Calculated properties

We ran ωB97M-V with measured sublimation enthalpies on the reaction Ru(tmm)(CO)3(g) + 11/2 O2(g) → Ru(s) + 4 CO2(g) + 3 CO(g) + 3 H2O(g) (tmm: trimethylenemethane) (remark: this method missed its lab check) and found that its heat of reaction at 298 K (ΔH) is -23.20 eV.
We ran CCSD(T) with measured sublimation enthalpies on the reaction Mo(CH2CHCH2)Cp(CO)2(g) + 4 N2H4(g) → Mo(s) + 8 HCN(g) + 2 CO(g) + 9 H2(g) and found that its heat of reaction at 298 K (ΔH) is 5.94 eV.
When the reaction Rh(C2H4)2Cp(g) + 25/2 N2O(g) → Rh(s) + 2 C2H4(g) + 5 CO2(g) + 25/2 N2(g) + 5/2 H2O(g) is calculated with ωB97M-V with measured sublimation enthalpies (remark: this method missed its lab check), the heat of reaction at 298 K (ΔH) is -39.31 eV.
When the reaction PtCl2(CO)2(g) + 2 SiH3CH3(g) → PtSi(s) + SiCl2(g) + 2 CO(g) + 3 H2(g) + 2 CH3(g) is calculated with ωB97M-V with measured sublimation enthalpies and rev-vdW-DF2's formation energy of the solid (remark: this method missed its lab check), the heat of reaction at 298 K (ΔH) is 2.58 eV.
We ran ωB97M(2) with measured sublimation enthalpies and rev-vdW-DF2's formation energy of the solid on the reaction 2 Ni(tmeda)Cl2(g) + 4/3 SiH2I2(g) → Ni2Si(s) + 2 tmeda(g) + 1/3 SiCl4(g) + 4/3 I2(g) + 8/3 HCl(g) (tmeda: tetramethylethylenediamine) (remark: the same calculation in ωB97M-V missed its lab check) and found that its heat of reaction at 298 K (ΔH) is 2.03 eV.
When the reaction Ni(CH2CHCH2)Cp(g) + SiH3N(CH3)2(g) → NiSi(s) + 8/5 CpH(g) + CH3NCH2(g) + 11/5 H2(g) is calculated with CCSD(T) with measured sublimation enthalpies and rev-vdW-DF2's formation energy of the solid, the heat of reaction at 298 K (ΔH) is 0.23 eV.
When the reaction 2 Co(CH2CHCH2)(CO)3(g) + SiHCl3(g) → Co2Si(s) + C2H4(g) + 2 C2H2(g) + 6 CO(g) + 3 HCl(g) is calculated with ωB97M-V with measured sublimation enthalpies and rev-vdW-DF2's formation energy of the solid (remark: this method missed its lab check), the heat of reaction at 298 K (ΔH) is 5.19 eV.
When the reaction Sc(Me-amd)Cp2(g) + 4 [Al(CH3)2Cl]2(g) → Al3Sc(s) + AlCp(g) + 4 Al(CH3)Cl2(g) + 17/5 CpH(g) + CH3NCCH2(g) + HCN(g) + 59/5 H2(g) (Me-amd: N,N'-dimethylacetamidinate) is calculated with ωB97M(2) with measured sublimation enthalpies and rev-vdW-DF2's formation energy of the solid (remark: the same calculation in ωB97M-V missed its lab check), the heat of reaction at 298 K (ΔH) is 18.58 eV.
When the reaction 1/4 [CuCl]4(g) + 1/2 N2H4(g) → Cu(s) + 1/2 NHNH(g) + HCl(g) is calculated with ωB97M-V with measured sublimation enthalpies (remark: this method missed its lab check), the heat of reaction at 298 K (ΔH) is 0.62 eV.
We ran ωB97M(2) with measured sublimation enthalpies and rev-vdW-DF2's formation energy of the solid on the reaction 2 MoOCl4(g) + 7 SiH2Cl2(g) → MoSi2(s) + MoO2Cl2(g) + 5 SiCl4(g) + 7 H2(g) (remark: the same calculation in ωB97M-V missed its lab check) and found that its heat of reaction at 298 K (ΔH) is -7.12 eV.
When the reaction IrCl(CO)3(g) + SiHCl3(g) + 3/2 H2(g) → IrSi(s) + 3 CO(g) + 4 HCl(g) is calculated with ωB97M(2) with measured sublimation enthalpies and rev-vdW-DF2's formation energy of the solid (remark: the same calculation in ωB97M-V missed its lab check), the heat of reaction at 298 K (ΔH) is 2.67 eV.
When the reaction Ni(tmeda)Cl2(g) + 3/2 Si2H6(g) → NiSi2(s) + tmeda(g) + SiCl2(g) + 9/2 H2(g) (tmeda: tetramethylethylenediamine) is calculated with CCSD(T) with measured sublimation enthalpies and rev-vdW-DF2's formation energy of the solid, the heat of reaction at 298 K (ΔH) is -0.40 eV.